Computed values

When Cl incorporated on the O sublattice (Cl_{O}) (2-fold site) in α-UO3 (P-3m1) (1 in 27) is calculated with PBEsol, the total magnetization of the cell is 1 Bohr magnetons and the largest on-site spin moment is 0.232 Bohr magnetons.
We ran PBEsol on P substituting for O (next to 1 Sn) in Sr4MnSnO8 (P4/mmm) (1 in 16) (remark: not the ground state) and found that its total magnetization of the cell is 5.754 Bohr magnetons and its largest on-site spin moment is 2.492 Bohr magnetons.